DFT results

Q: What does Boltzmann equation in r2SCAN give for SrGa2Te4 (I-4)?
A: The wave-like tunneling fraction of the lattice thermal conductivity at 300 K from the Boltzmann transport equation with r2SCAN is 11.82 %, the r2SCAN Boltzmann-transport lattice thermal conductivity anisotropy (highest/lowest direction) at 300 K is 2.04, the lowest directional κL at 300 K (r2SCAN, phonon BTE) is 0.43 W/(m·K), the r2SCAN BTE mode-averaged phonon linewidth normalized by frequency at 300 K is 2.96 %, the average κL at 300 K (BTE, r2SCAN) is 0.73 W/(m·K) and the direction-averaged κL (r2SCAN, 300 K, 20 nm grains) is 0.449 W/(m·K).

Task: estimate the Boltzmann equation in r2SCAN result for BaTb2Te4 (Pnma).
Answer: wave-like tunneling fraction of the lattice thermal conductivity at 300 K from the Boltzmann transport equation with r2SCAN 10.78 %, r2SCAN Boltzmann-transport lattice thermal conductivity anisotropy (highest/lowest direction) at 300 K 2.33, lowest directional κL at 300 K (r2SCAN, phonon BTE) 0.92 W/(m·K), r2SCAN BTE mode-averaged phonon linewidth normalized by frequency at 300 K 1.42 %, average κL at 300 K (BTE, r2SCAN) 1.41 W/(m·K) and direction-averaged κL (r2SCAN, 300 K, 20 nm grains) 0.743 W/(m·K)

Q: What does Boltzmann equation in r2SCAN give for Mg2NbN3 (C2/c)?
A: The wave-like tunneling fraction of the lattice thermal conductivity at 300 K from the Boltzmann transport equation with r2SCAN is 2.10 %, the r2SCAN Boltzmann-transport lattice thermal conductivity anisotropy (highest/lowest direction) at 300 K is 2.29, the minimum over directions of the r2SCAN lattice thermal conductivity (LTC) at 300 K is 14.0 W/(m·K), the r2SCAN BTE mode-averaged phonon linewidth normalized by frequency at 300 K is 1.34 % and the average κL at 300 K (BTE, r2SCAN) is 19.96 W/(m·K).

Q: What does Boltzmann equation in r2SCAN give for strontium disulfide (I4/mcm)?
A: The wave-like tunneling fraction of the lattice thermal conductivity at 300 K from the Boltzmann transport equation with r2SCAN is 3.49 %, the maximum-to-minimum directional phonon thermal conductivity ratio at 300 K from the r²SCAN functional is 1.12, the minimum over directions of the r2SCAN lattice thermal conductivity (LTC) at 300 K is 4.31 W/(m·K), the mean phonon Γ/ω (r2SCAN, 300 K) is 1.9 % and the average κL at 300 K (BTE, r2SCAN) is 4.65 W/(m·K).

Experiment gives AlF3 (phase not stated) a thermal conductivity of 0.31 W/(m K) (cross-plane, 0.194-0.544 um film on sapphire).
Task: estimate the Boltzmann equation in r2SCAN result for hexagonal tungsten bronze-type aluminum fluoride.
Answer: wave-like tunneling fraction of the lattice thermal conductivity at 300 K from the Boltzmann transport equation with r2SCAN 8.23 %, r2SCAN Boltzmann-transport lattice thermal conductivity anisotropy (highest/lowest direction) at 300 K 1.57, lowest directional κL at 300 K (r2SCAN, phonon BTE) 8.87 W/(m·K), r2SCAN BTE mode-averaged phonon linewidth normalized by frequency at 300 K 1.18 %, average κL at 300 K (BTE, r2SCAN) 11.05 W/(m·K) and direction-averaged κL (r2SCAN, 300 K, 20 nm grains) 6.64 W/(m·K)

Q: What does Boltzmann equation in r2SCAN give for SrCaLaBiO6 (Pc)?
A: The wave-like tunneling fraction of the lattice thermal conductivity at 300 K from the Boltzmann transport equation with r2SCAN is 15.32 %, the maximum-to-minimum directional phonon thermal conductivity ratio at 300 K from the r²SCAN functional is 1.03, the minimum over directions of the r2SCAN lattice thermal conductivity (LTC) at 300 K is 2.39 W/(m·K), the mean phonon Γ/ω (r2SCAN, 300 K) is 3.5 % and the average κL at 300 K (BTE, r2SCAN) is 2.43 W/(m·K).

Q: What does Boltzmann equation in r2SCAN give for EuIr4In2Ge4 (I-42m)?
A: The wave-like tunneling fraction of the lattice thermal conductivity at 300 K from the Boltzmann transport equation with r2SCAN is 5.00 % and the mean phonon Γ/ω (r2SCAN, 300 K) is 1.8 %.

Task: estimate the Boltzmann equation in r2SCAN+rVV10 result for TiSnTe4 (Cmc21) (remark: relaxed again to a volume 11% larger than its try's).
Answer: wave-like tunneling fraction of the lattice thermal conductivity at 300 K from the Boltzmann transport equation with r2SCAN 3.45 %, r2SCAN Boltzmann-transport lattice thermal conductivity anisotropy (highest/lowest direction) at 300 K 6.17, lowest directional κL at 300 K (r2SCAN, phonon BTE) 0.61 W/(m·K), r2SCAN BTE mode-averaged phonon linewidth normalized by frequency at 300 K 2.21 % and average κL at 300 K (BTE, r2SCAN) 1.87 W/(m·K)

Task: estimate the Boltzmann equation in r2SCAN result for BaGa2SiSe6 (P1).
Answer: wave-like tunneling fraction of the lattice thermal conductivity at 300 K from the Boltzmann transport equation with r2SCAN 14.32 %, r2SCAN Boltzmann-transport lattice thermal conductivity anisotropy (highest/lowest direction) at 300 K 1.17, lowest directional κL at 300 K (r2SCAN, phonon BTE) 0.66 W/(m·K), r2SCAN BTE mode-averaged phonon linewidth normalized by frequency at 300 K 2.52 %, average κL at 300 K (BTE, r2SCAN) 0.70 W/(m·K) and direction-averaged κL (r2SCAN, 300 K, 20 nm grains) 0.448 W/(m·K)

Task: estimate the Boltzmann equation in r2SCAN result for magnesium hafnate (R3c).
Answer: wave-like tunneling fraction of the lattice thermal conductivity at 300 K from the Boltzmann transport equation with r2SCAN 2.29 %, r2SCAN Boltzmann-transport lattice thermal conductivity anisotropy (highest/lowest direction) at 300 K 1.19, minimum over directions of the r2SCAN lattice thermal conductivity (LTC) at 300 K 11.4 W/(m·K), r2SCAN BTE mode-averaged phonon linewidth normalized by frequency at 300 K 1.33 % and average κL at 300 K (BTE, r2SCAN) 12.08 W/(m·K)

Task: estimate the Boltzmann equation in r2SCAN+rVV10 result for RbBiO2 (C2/c).
Answer: wave-like tunneling fraction of the lattice thermal conductivity at 300 K from the Boltzmann transport equation with r2SCAN 5.59 %, r2SCAN Boltzmann-transport lattice thermal conductivity anisotropy (highest/lowest direction) at 300 K 2.87, lowest directional κL at 300 K (r2SCAN, phonon BTE) 1.33 W/(m·K), r2SCAN BTE mode-averaged phonon linewidth normalized by frequency at 300 K 3.97 % and average κL at 300 K (BTE, r2SCAN) 2.49 W/(m·K)

Q: What does Boltzmann equation in r2SCAN give for Zn3InAlO6 (R3m)?
A: The wave-like tunneling fraction of the lattice thermal conductivity at 300 K from the Boltzmann transport equation with r2SCAN is 1.00 %, the r2SCAN Boltzmann-transport lattice thermal conductivity anisotropy (highest/lowest direction) at 300 K is 2.06, the lowest directional κL at 300 K (r2SCAN, phonon BTE) is 14.87 W/(m·K), the r2SCAN BTE mode-averaged phonon linewidth normalized by frequency at 300 K is 1.00 %, the average κL at 300 K (BTE, r2SCAN) is 25.35 W/(m·K) and the direction-averaged κL (r2SCAN, 300 K, 20 nm grains) is 6.37 W/(m·K).

Q: What does Boltzmann equation in r2SCAN+rVV10 give for NaNbSe2 (P63/mmc)?
A: The wave-like tunneling fraction of the lattice thermal conductivity at 300 K from the Boltzmann transport equation with r2SCAN is 1.32 %, the r2SCAN Boltzmann-transport lattice thermal conductivity anisotropy (highest/lowest direction) at 300 K is 2.74, the lowest directional κL at 300 K (r2SCAN, phonon BTE) is 4.62 W/(m·K), the r2SCAN BTE mode-averaged phonon linewidth normalized by frequency at 300 K is 0.81 % and the average κL at 300 K (BTE, r2SCAN) is 9.96 W/(m·K).

Task: estimate the Boltzmann equation in r2SCAN result for Be5Te3Se2 (I-4m2).
Answer: wave-like tunneling fraction of the lattice thermal conductivity at 300 K from the Boltzmann transport equation with r2SCAN 0.26 %, r2SCAN Boltzmann-transport lattice thermal conductivity anisotropy (highest/lowest direction) at 300 K 1.87, lowest directional κL at 300 K (r2SCAN, phonon BTE) 22.37 W/(m·K), r2SCAN BTE mode-averaged phonon linewidth normalized by frequency at 300 K 0.34 % and r²SCAN-calculated mean κph at 300 K 35.4 W/(m·K)

Q: What does Boltzmann equation in r2SCAN give for Sr2GaTaO6 (I4/m)?
A: The wave-like tunneling fraction of the lattice thermal conductivity at 300 K from the Boltzmann transport equation with r2SCAN is 12.06 %, the r2SCAN Boltzmann-transport lattice thermal conductivity anisotropy (highest/lowest direction) at 300 K is 1.23, the minimum over directions of the r2SCAN lattice thermal conductivity (LTC) at 300 K is 4.20 W/(m·K), the r2SCAN BTE mode-averaged phonon linewidth normalized by frequency at 300 K is 3.02 % and the average κL at 300 K (BTE, r2SCAN) is 4.52 W/(m·K).

Q: What does Boltzmann equation in r2SCAN give for orthorhombic ZnSiN2 (Pna21)?
A: The wave-like tunneling fraction of the lattice thermal conductivity at 300 K from the Boltzmann transport equation with r2SCAN is 0.41 %, the r2SCAN Boltzmann-transport lattice thermal conductivity anisotropy (highest/lowest direction) at 300 K is 1.19, the lowest directional κL at 300 K (r2SCAN, phonon BTE) is 50.73 W/(m·K), the mean phonon Γ/ω (r2SCAN, 300 K) is 0.8 % and the average κL at 300 K (BTE, r2SCAN) is 54.38 W/(m·K).

Q: What does Boltzmann equation in r2SCAN give for NaBa3Ti5Ta3O21 (Cmc21)?
A: The wave-like tunneling fraction of the lattice thermal conductivity at 300 K from the Boltzmann transport equation with r2SCAN is 68.17 % and the r2SCAN BTE mode-averaged phonon linewidth normalized by frequency at 300 K is 6.76 %.

Q: What does Boltzmann equation in r2SCAN give for Sc4Al4O11 (P1)?
A: The wave-like tunneling fraction of the lattice thermal conductivity at 300 K from the Boltzmann transport equation with r2SCAN is 7.21 %, the r2SCAN Boltzmann-transport lattice thermal conductivity anisotropy (highest/lowest direction) at 300 K is 1.17, the lowest directional κL at 300 K (r2SCAN, phonon BTE) is 8.72 W/(m·K), the r2SCAN BTE mode-averaged phonon linewidth normalized by frequency at 300 K is 1.27 % and the average κL at 300 K (BTE, r2SCAN) is 9.28 W/(m·K).

Q: What does Boltzmann equation in r2SCAN give for stannite CuZn2GaS4?
A: The wave-like tunneling fraction of the lattice thermal conductivity at 300 K from the Boltzmann transport equation with r2SCAN is 1.00 %, the r2SCAN Boltzmann-transport lattice thermal conductivity anisotropy (highest/lowest direction) at 300 K is 1.07, the lowest directional κL at 300 K (r2SCAN, phonon BTE) is 15.75 W/(m·K), the r2SCAN BTE mode-averaged phonon linewidth normalized by frequency at 300 K is 2.30 % and the r²SCAN-calculated mean κph at 300 K is 16.1 W/(m·K).

Task: estimate the Boltzmann equation in r2SCAN result for Si2BP (I-42d).
Answer: wave-like tunneling fraction of the lattice thermal conductivity at 300 K from the Boltzmann transport equation with r2SCAN 0.28 %, r2SCAN Boltzmann-transport lattice thermal conductivity anisotropy (highest/lowest direction) at 300 K 1.02, lowest directional κL at 300 K (r2SCAN, phonon BTE) 161.36 W/(m·K), r2SCAN BTE mode-averaged phonon linewidth normalized by frequency at 300 K 0.19 %, average κL at 300 K (BTE, r2SCAN) 162.56 W/(m·K) and direction-averaged κL (r2SCAN, 300 K, 20 nm grains) 15.5 W/(m·K)

Task: estimate the Boltzmann equation in r2SCAN+rVV10 result for Ba3AsP2 (P-62m).
Answer: wave-like tunneling fraction of the lattice thermal conductivity at 300 K from the Boltzmann transport equation with r2SCAN 6.93 %, r2SCAN Boltzmann-transport lattice thermal conductivity anisotropy (highest/lowest direction) at 300 K 1.05, lowest directional κL at 300 K (r2SCAN, phonon BTE) 1.82 W/(m·K), r2SCAN BTE mode-averaged phonon linewidth normalized by frequency at 300 K 2.71 % and average κL at 300 K (BTE, r2SCAN) 1.88 W/(m·K)

Task: estimate the Boltzmann equation in r2SCAN result for monocalcium aluminate (P21/m).
Answer: wave-like tunneling fraction of the lattice thermal conductivity at 300 K from the Boltzmann transport equation with r2SCAN 3.25 %, r2SCAN Boltzmann-transport lattice thermal conductivity anisotropy (highest/lowest direction) at 300 K 1.78, lowest directional κL at 300 K (r2SCAN, phonon BTE) 12.15 W/(m·K), mean phonon Γ/ω (r2SCAN, 300 K) 1.1 % and average κL at 300 K (BTE, r2SCAN) 16.68 W/(m·K)

Q: What does Boltzmann equation in r2SCAN give for strontium orthosilicate (Imma)?
A: The wave-like tunneling fraction of the lattice thermal conductivity at 300 K from the Boltzmann transport equation with r2SCAN is 21.17 %, the r2SCAN Boltzmann-transport lattice thermal conductivity anisotropy (highest/lowest direction) at 300 K is 1.67, the lowest directional κL at 300 K (r2SCAN, phonon BTE) is 1.75 W/(m·K), the r2SCAN BTE mode-averaged phonon linewidth normalized by frequency at 300 K is 3.89 % and the r²SCAN-calculated mean κph at 300 K is 2.3 W/(m·K).

Task: estimate the Boltzmann equation in r2SCAN result for Sr6BiAl(BO3)6 (R-3).
Answer: wave-like tunneling fraction of the lattice thermal conductivity at 300 K from the Boltzmann transport equation with r2SCAN 25.26 %, r2SCAN Boltzmann-transport lattice thermal conductivity anisotropy (highest/lowest direction) at 300 K 1.17, lowest directional κL at 300 K (r2SCAN, phonon BTE) 1.55 W/(m·K), mean phonon Γ/ω (r2SCAN, 300 K) 3.3 % and average κL at 300 K (BTE, r2SCAN) 1.64 W/(m·K)